Computed values

Crystal & Symmetry & System & Method & Remark & Result \\
\hline
a 2-atom Rh cluster on α-cristobalite SiO2(101) with 4.9 Si-CH3 per nm² & - & lowest form found, unreacted with the surface & r2SCAN+rVV10 & this method missed its lab check; an atom lies within the surface; rests on an intact structure that is metastable against reacting with the surface & binding energy per atom against isolated adatoms (positive if bound) 0.36 eV; energy to detach one atom as an isolated adatom 0.71 eV \\
In-Ga-Zn oxide (amorphous, 2:1:1 metal atomic ratio) & - & O atom (bonded to 1 In and 3 Zn at 2.04 to 2.11 Å), undefected host, quenched structure no. 2 & r²SCAN & such values missed their lab check; a learned potential made the glass & quadrupole coupling C_Q of ¹⁷O 3.62 MHz; field-gradient asymmetry η 0.55 \\
4H-SiC & - & O_C–O_C, 4H polytype, charge +1, spin 1/2, on the hexagonal site of C and the hexagonal site of C, about C1 symmetry, nucleus: Si with 3 C at 1.86 to 1.93 Å and 1 Si at 2.36 Å, 3.25 Å from the atom with the most spin & DD-PBE0 on HSE06 geometries & this charge is never the stable one; the isotropic part lacks core polarization & isotropic ²⁹Si hyperfine coupling a 27.9 MHz; axial ²⁹Si hyperfine coupling b (A∥ = a + 2b) 2.59 MHz \\
low-density a-InGaZnO₄ model with ρ = 5.24 g·cm⁻³ & - & Zn atom (bonded to 4 O; 3.68 Å from the defect) at interstitial H (charge -1; as H on metal; nearest metals In at 1.8 Å, In at 2.8 Å, Ga at 3.0 Å, Zn at 3.2 Å and In at 3.3 Å) & LAK on r2SCAN geometries & such values missed their lab check; a learned potential made the glass; usually not the lowest form at this charge; includes a lasting rearrangement of the glass & quadrupole coupling C_Q of ⁶⁷Zn -19.1 MHz \\
w-AlN with 41.7% Sc on the cation sublattice, ordered as complete columns parallel to c & - & Al₂₈Sc₂₀N₄₈ periodic cell, no epitaxial constraint, relaxed lattice & r2SCAN+rVV10 & - & static permittivity perpendicular to c (at fixed strain) 9.90; static permittivity along c (at fixed strain) 14.46 \\
free-standing HfO₂ slab (parent phase: polar orthorhombic Pca21, orientation: (001), cation layers: 8) & - & polar c axis, 2 H₂O adsorbed on each surface per 26 Å² cell, surfaces labeled by the as-cut polarization & r2SCAN+rVV10 & not checked against measurements; the film left that phase as it relaxed, and what it became depends on the search & change from the bulk in the spacing between cation layers 1 and 2 (counted from the polarization's positive face) 10.0 %; change from the bulk in the spacing between cation layers 2 and 3 (counted from the polarization's positive face) -7.8 %; change from the bulk in the spacing between cation layers 3 and 4 (counted from the polarization's positive face) 12.0 %; change from the bulk in the spacing between cation layers 4 and 5 (counted from the polarization's positive face) -8.7 %; change from the bulk in the spacing between cation layers 5 and 6 (counted from the polarization's positive face) 12.0 %; change from the bulk in the spacing between cation layers 6 and 7 (counted from the polarization's positive face) -8.0 % \\
bare Mo(110) versus 4H-SiC(0001), with one OH on each top Si atom & - & initial uptake of MoCl5 after the inhibitor (dimethylamino)trimethylsilane (100 Pa; a full layer wherever it stays), precursor at 10 Pa & transition-state theory on r2SCAN+rVV10 (no better than guessing on published processes) & this method missed its lab check on sticking probabilities; first steps on ideal surfaces, not a film's selectivity; this approach missed its lab check on selectivity; uptake on Mo(110) may be too high; uptake on hydroxylated SiC may be too high & log10 of the uptake rate on Mo(110) over that on hydroxylated SiC (250 °C) 8.4; log10 of the uptake rate on Mo(110) over that on hydroxylated SiC (400 °C) 7.9; log10 of the uptake rate on Mo(110) over that on hydroxylated SiC (550 °C) 7.6 \\
Si(100)-(2×1), with one H on each dimer atom & - & etch step (*Si)2(*SiH)SiH + CF2(g) → (*Si)2SiH-CF2-*SiH (CF2 inserting into the Si-Si dimer bond), 1.18 nm² cell & HSE06-D3(BJ)//r2SCAN+rVV10 with a ωB97M-V cluster correction & not checked against measurements & adsorption energy before reaction (negative if bound) -0.15 eV; reaction energy (from the separated reactants to the product) -2.35 eV \\
hydroxylated w-ZnO(0001) with 5.6 bridging OH nm⁻² & - & reaction MoO2Cl2 → MoO2Cl* + Cl*, surface cell area 1.08 nm², p = 10 Pa & transition-state theory on rev-vdW-DF2//r2SCAN+rVV10 & this method missed its lab check on sticking probabilities; a higher saddle may lie on the way; a lower path may exist; other bonds change too; the polar slab has an unscreened field & log10 of the reverse rate constant in s⁻¹ (250 °C) 10.4 \\
a-In-Zn-O (cation ratio In:Zn = 2:1) & - & In atom (bonded to 6 O; 3.39 Å from the defect) at interstitial H (charge -1; as H on metal; nearest metals Zn at 1.7 Å, In at 1.8 Å, Zn at 3.0 Å, In at 3.2 Å and In at 3.3 Å) & LAK on r2SCAN geometries & such values missed their lab check, which had only other elements; a learned potential made the glass; usually not the lowest form at this charge & quadrupole coupling C_Q of ¹¹⁵In 275 MHz \\
the aqueous cleavage of the Si-O bond of Si(OSiH3)F2-OSiH3 (a cluster model of SiO2) by acetic acid & - & 3 further explicit waters, etchant at 1 mol/L, associative path & ωB97M-V/SMD//B3LYP-D4 & this method missed its lab check; the change with temperature is unreliable & Gibbs energy barrier at 80 °C (largest rise from the reactants or any minimum reached first) 88.2 kJ/mol; log10 of the Eyring rate per bond in s⁻¹ (80 °C, 1 mol/L of etchant) -0.2 \\
monoclinic ZrO₂, space group P21/c, doped with barium (9.38% of cation sites) and containing 4.69% compensating oxygen vacancies & - & zero external stress, random alloy modelled by one Zr₂₉Ba₃O₆₁ SQS & r2SCAN+rVV10 & - & effective coordination number of Ba 6.5; mean bond length of Ba 2.587 Å; effective coordination number of Zr 6.3; mean bond length of Zr 2.133 Å; effective coordination number of O 3.1; mean bond length of O 2.136 Å \\
Ir(111)-(2×2) with 0.25 ML of O in fcc sites & - & surface Ir atom (bonded to 9 Ir, and to C of the adsorbate; 1.2 Å below the adsorbate-free surface's top heavy atom) beside intact adsorbed benzene, coverage = 0.98/nm2 & r2SCAN on r2SCAN+rVV10 geometries & a bond of the surface opens & Bader charge of Ir (ground state) 0.07 e; Bader charge of Ir (with the core hole, counting its charge) -0.10 e \\
B-Ta2O5 & C2/c & interstitial Na & r²SCAN & - & Bader charge of the Na atom (defect charge +1) 0.85 e \\
AlN(10-10), with one F on each top Al and one H on each top N, after replacing 4.3 N per nm² by 3 F each & - & 0.93 nm² surface cell & r2SCAN+rVV10 & a rebuilt layer, which a real surface needn't reach; from a provisional projection & mean F-Al ICOHP (added F bonded to 2 Al, with at least one of those over 0.6 Å above it) -5.04 eV; mean F-Al bond order ICOBI (added F bonded to 2 Al, with at least one of those over 0.6 Å above it) 0.37 \\
all-amorphous HfO₂-on-SiO₂ stack & - & O atom (bonded to 3 Hf at 2.00 to 2.08 Å; 2.4 Å from the defect's centre; 5.1 Å into the amorphous HfO2 from the interface) at an O vacancy (charge 0; 5.5 Å into the amorphous HfO2 from the interface) in a stack & HSE06 ΔSCF & atoms' shifts narrowly missed their lab check; one small model of the interface & core-level O 1s binding-energy shift (relative to the mean line inside the amorphous HfO2 without the defect) -0.04 eV \\
In-Ga-Zn oxide (amorphous, 1:3:2 metal atomic ratio) & - & H atom (neighbours Zn at 1.63 Å (which has 3 O), Ga at 1.80 Å (4 O); nearest O at 2.51 and 2.52 Å) at interstitial H (charge -1; as H on metal; nearest metals Zn at 1.6 Å, Ga at 1.8 Å, Zn at 2.8 Å, Zn at 2.9 Å and Ga at 2.9 Å) & r²SCAN & such values missed their lab check, which had only other elements; a learned potential made the glass; usually not the lowest form at this charge & quadrupole coupling C_Q of ²H 0.066 MHz; field-gradient asymmetry η 0.32 \\
a free-standing (010) film of 8 cation layers cut from polar orthorhombic (Pca21) ZrO2 & - & polar axis c, in-plane lattice relaxed, with areas as cut, bare & one-shot HSE06 on r2SCAN+rVV10 orbitals and geometries & not checked against measurements & surface energy (mean of both faces) 1.7 J/m²; energy relative to the bulk monoclinic (P21/c) phase 424.9 meV per cation; energy of the crystal that it was cut from relative to the bulk monoclinic (P21/c) phase 62.4 meV per cation \\
one molybdenum atom on an unsupported 1H-NbS₂ monolayer with a pair of sulfur vacancies stacked directly above one another in the two faces & - & - & rev-vdW-DF2 & the same calculation in r2SCAN+rVV10 missed its lab check & binding energy (at its deepest site, against the free atom, positive if bound) 5.80 eV; energy relative to the free atom (at the transition state for passing through) -3.79 eV; energy relative to bulk Mo (at its deepest site) 0.96 eV; energy relative to bulk Mo (at the transition state for passing through) 2.97 eV; energy relative to an adatom on the pristine sheet (at its deepest site) -0.29 eV; energy relative to an adatom on the pristine sheet (at the transition state for passing through) 1.71 eV \\
CH₃N_ads → CH₃_ads + N_ads on silicon-terminated CoSi₂(111) & - & - & harmonic transition-state theory on r2SCAN+rVV10//rev-vdW-DF2 & the same calculation in rev-vdW-DF2 missed its lab check on barriers; the surface itself rearranges; a lower minimum than the products' lies just after the saddle & log10 of the backward rate constant in s⁻¹ (300 °C, per site at unit coverages) -6.6 \\
gas-phase formation of TaHI₄ and Al(CH₃)₂I from TaI₅ and AlH(CH₃)₂ via ligand exchange & - & - & ωB97X-D3(BJ) & - & Ta-H distance (new bond in the first product) 1.72 Å; Ta-H Mayer bond order (new bond in the first product) 0.93; Hirshfeld charge on the Ta in the first product 0.34 e; Al-I distance (new bond in the second product) 2.47 Å; Al-I Mayer bond order (new bond in the second product) 1.13; Hirshfeld charge on the Al in the second product 0.53 e \\
elementary step Al(CH₃)₃Cl* + * → Al(CH₃)₂Cl* + CH₃* on Ru(0001) & - & - & harmonic transition-state theory on RPBE//rev-vdW-DF2 & a bond is so stretched that an adsorbate may be little more than its pieces; the path may not begin at the reactant's pose; only an estimate, as no saddle converged; further bonds break past the saddle & log10 of the forward rate constant in s⁻¹ (200 °C) 1.4; log10 of the forward rate constant in s⁻¹ (300 °C) 3.5; log10 of the forward rate constant in s⁻¹ (400 °C) 5.0 \\
Mo_Se defect in a free-standing 2H-WSe₂ monolayer & - & - & r2SCAN+rVV10 & such values missed their lab check & transition level above valence band (+1/0) 0.21 eV; transition level below conduction band (+1/0) 1.49 eV; transition level relative to the vacuum level (+1/0) -5.14 eV; transition level above valence band (0/-1) 1.30 eV; transition level below conduction band (0/-1) 0.40 eV; transition level relative to the vacuum level (0/-1) -4.05 eV \\
gaseous GeH2F⁺ & - & singlet, cation of: fluorogermyl radical & ωB97X-D3(BJ) & - & harmonic wavenumber (mode 1 of 6 in ascending order) 596 cm-1; harmonic wavenumber (mode 2 of 6 in ascending order) 699 cm-1; harmonic wavenumber (mode 3 of 6 in ascending order) 810 cm-1; harmonic wavenumber (mode 4 of 6 in ascending order) 844 cm-1; harmonic wavenumber (mode 5 of 6 in ascending order) 2257 cm-1; harmonic wavenumber (mode 6 of 6 in ascending order) 2319 cm-1 \\
amorphous Si3N4 with 4.3 NH2 and 4.3 NH per nm² & - & reaction N-H* + MoO2Cl2 → N-MoO2Cl* + HCl at a full inhibitor layer of HCOOH (bound by HCOOH + NH2* → CHO2* + NH3; 4.3 per nm²), 1.16 nm² cell & r2SCAN+rVV10 & not checked against measurements; its edge-sharing tetrahedra may be unusually reactive; one patch of a glass that a learned potential made; the slab has a lower form & reaction energy (from the separated reactants to the adsorbed products) -0.57 eV \\
e + TaCl₄Br → Cl + TaCl₃Br+ + 2e (dissociative ionization, gas phase) & - & - & B2GP-PLYP-D3(BJ)//ωB97X-D3(BJ) & not checked against measurements & thermochemical threshold energy at 0 K 10.65 eV \\
aqueous ligand substitution [Hf(OH)₄(H₂O)₂] + C₃H₆O₃ → [Hf(C₃H₄O₃)(OH)₂(H₂O)₃] + H₂O & - & ligand, in any protonation state: L-lactate & LC-ωPBE-D3(BJ)/SMD//B3LYP-D4 with no outer waters & not checked against measurements, and ωB97M-V/SMD's mean absolute error on binding constants is 8.1 log units & log10 of the equilibrium constant at 25 °C 4.9 \\
reaction Ru(dmbd)(CO)3(g) + 6 AlH3(N(CH3)3)(g) → RuAl6(s) + dmbd(g) + 6 N(CH3)3(g) + 3 CO(g) + 9 H2(g) & - & dmbd: 2,3-dimethylbutadiene & optB88-vdW//rev-vdW-DF2 & this method missed its lab check, putting depositions too far uphill & electronic reaction energy 1.79 eV; reaction free energy with each gas at 1 bar (200 °C) -5.92 eV; reaction free energy with each gas at 1 bar (300 °C) -7.41 eV; reaction free energy with each gas at 1 bar (400 °C) -8.90 eV \\
gas-phase reaction AlCl2(StBu) → AlCl2 + StBu & - & - & a collision-limit estimate on ωB97M(2)//PBE0-D3(BJ) & not checked against measurements & log10 of an upper bound on the high-pressure rate constant in s⁻¹ (200 °C) -21.7; log10 of an upper bound on the high-pressure rate constant in s⁻¹ (300 °C) -14.5; log10 of an upper bound on the high-pressure rate constant in s⁻¹ (400 °C) -9.4 \\
In-Ga-Zn oxide (amorphous, 1:3:6 metal atomic ratio) & - & O atom (bonded to 1 Ga and 3 Zn; 2.38 Å from the defect) at an O vacancy (charge +2; the missing O was bonded to 1 Ga and 3 Zn; nearest metals Zn at 2.1 Å, Zn at 2.4 Å, Ga at 2.5 Å, Ga at 2.9 Å and Zn at 3.2 Å) & LAK on r2SCAN geometries & such values missed their lab check; a learned potential made the glass; the structure isn't a minimum in HSE06; includes a lasting rearrangement of the glass & quadrupole coupling C_Q of ¹⁷O 2.06 MHz \\
W((CH3)3CN)2 adsorbed on Si-terminated tetragonal WSi2(112) & - & - & r2SCAN+rVV10//rev-vdW-DF2 & the same calculation in rev-vdW-DF2 missed its lab check & formation energy (against W(s), CH4(g), NH3(g) and H2(g)) 4.73 eV \\
gaseous MgS & - & name: magnesium monosulfide & ωB97M-V//ωB97X-D3(BJ) & - & S 3p share of the orbital emptied by vertical ionization 96 %; share of the orbital emptied by vertical ionization that lies outside the free atoms' occupied shells 4 %; root-mean-square radius of the orbital emptied by vertical ionization 1.4 Å \\